DFT results

We ran DFT (LDA) on the (110) surface plane of Ti-V-Ru compound TiV2Ru (F-43m, cubic) (6.4 Å thin film) and found that its density of states N(E) averaged over approximately EF ± 0.2 eV is 1.466 states/eV per atom.
When the (101) surface plane of Zr-Ru-Fe compound Zr3RuFe2 (P4/mmm, tetragonal) (6.0 Å thin film) is calculated with DFT-HSE06 (remark: doubtful: it includes the strain energy of another functional's geometry), the surface energy per unit area is 2.15 J/m².
We ran DFT-r2SCAN on neutral hydrogen in an interstitial position in hafnium oxide Hf6O (R-3, rhombohedral) (simulation box of 28 atoms) and found that its maximum change in position of a host atom is 0.026 Å.
We ran DFT-r2SCAN on the (001) surface of Pt7Ag4 (C2/m) (13.4 Å film) and found that its electron work function is 5.45 eV.